DFT results

RbInP2Se6 (P-1, triclinic) was studied in r2SCAN+rVV10, where its Rb 4p orbital occupancy per atom equals 6.0, its barycentre of the filled part of the Rb 4p band referenced to the valence band edge E_v equals -10.47 eV, its In 5s orbital occupancy per atom equals 1.0, its barycentre of the filled part of the In 5s band referenced to the valence band edge E_v equals -5.92 eV, its In 5p orbital occupancy per atom equals 1.6 and its P 3p orbital occupancy per atom equals 3.0.